Calculated properties

CoPtNi2 (P4/mmm) / optB88-vdW / formation enthalpy -0.05 eV/atom
ordered Ga0.5Al0.5Sb (P2/m) / DFT (r2SCAN) / formation enthalpy -0.11 eV/atom